Computed values

formula	symmetry	case	method	remark	result
ordered Ta0.5Nb0.5N	P-6m2	-	DFT (PBEsol)	-	DOS within ~0.4 eV of EF 0.191 states/eV per atom
AlGa5Ru6	Pmmm	-	revPBE	-	DOS within ~0.4 eV of EF 0.800 states/eV per atom
Ge2PbC3	P3m1	-	TPSS	-	DOS within ~0.4 eV of EF 0.177 states/eV per atom
CuBa2O2Te	P4/mmm	neutral Ba-site vacancy, supercell of 24 atoms	DFT (PBE)	-	DOS within ~0.4 eV of EF 0.463 states/eV per atom
WTaS4	P-6m2	Cl substitutional on S (next to 3 Ta), 6.25% Cl substitution	DFT (LDA)	-	DOS within ~0.4 eV of EF 0.254 states/eV per atom
MoWTa2S8	P1	-	PBE+D3(BJ)	doubtful	DOS within ~0.4 eV of EF 0.412 states/eV per atom
Si2GeC	P-4m2	neutral interstitial H atom, supercell of 32 atoms	DFT (PBE)	-	DOS within ~0.4 eV of EF 0.214 states/eV per atom
Ta4ZrC5	R-3m	-	rev-vdW-DF2	-	DOS within ~0.4 eV of EF 0.294 states/eV per atom
Ni5CoFe2	Pmmm	-	DFT (r2SCAN)	-	DOS within ~0.4 eV of EF 0.478 states/eV per atom; spin polarization near EF -47.10 %; highest spin moment of any atom 3.086 μ_B
CuAl5Ir	P-6m2	Au substitutional on Al (site 6 of 6), 3.33% Au substitution	DFT (PBE)	-	DOS within ~0.4 eV of EF 0.373 states/eV per atom
MoAs2	I4/mmm	neutral interstitial B atom, supercell of 27 atoms	PBE+D3(BJ)	-	DOS within ~0.4 eV of EF 0.635 states/eV per atom
AlB2	P6/mmm	Cd substitutional on Al, sublattice concentration 1/8	DFT (PBEsol)	-	DOS within ~0.4 eV of EF 0.140 states/eV per atom
SnSi5C3Ge3	P3m1	Bi substitutional on Ge (site 3 of 3), sublattice concentration 1/9	WC	-	DOS within ~0.4 eV of EF 0.148 states/eV per atom
CuAl2-type CrSb2	-	Ge substitutional on Sb, sublattice concentration 1/16	DFT (PBE)	-	DOS within ~0.4 eV of EF 0.687 states/eV per atom; spin polarization near EF 22.68 %; net magnetic moment of the simulation cell (spin only) 15.74 μ_B; highest spin moment of any atom 2.167 μ_B
dhcp Al	-	+2% biaxial strain in the (0001) plane	DFT (PBEsol)	-	DOS within ~0.4 eV of EF 0.412 states/eV per atom
Pt2Si	I4/mmm	neutral Pt-on-Si antisite, 24-atom cell	DFT (PBEsol)	-	DOS within ~0.4 eV of EF 0.394 states/eV per atom
ThCr2Si2-type Pd2BaAs2	-	-	r2SCAN+SOC	-	DOS within ~0.4 eV of EF 0.473 states/eV per atom
TiPd3Si3Ge	Pm	-	DFT (PBEsol)	-	DOS within ~0.4 eV of EF 0.483 states/eV per atom
TaHfC2	R-3m	W substitutional on Ta, 25% W substitution	SCAN	-	DOS within ~0.4 eV of EF 0.274 states/eV per atom
orthorhombic PtSi	Pnma	neutral Pt-site vacancy, supercell of 32 atoms	optB88-vdW	-	DOS within ~0.4 eV of EF 0.252 states/eV per atom
ZrHf2CN2	P3m1	neutral native N interstitial, supercell of 24 atoms	DFT (LDA)	-	DOS within ~0.4 eV of EF 0.231 states/eV per atom
AuPt	R-3m	-	DFT (PBE)	-	DOS within ~0.4 eV of EF 0.640 states/eV per atom
Ge4Si3C	P3m1	neutral Si-site vacancy (site 1 of 3), supercell of 32 atoms	GFN1-xTB (tight binding)	-	DOS within ~0.4 eV of EF 0.205 states/eV per atom
Zr2HfN3	Immm	O substitutional on N (site 1 of 2), 16.7% O substitution	optB88-vdW	-	DOS within ~0.4 eV of EF 0.347 states/eV per atom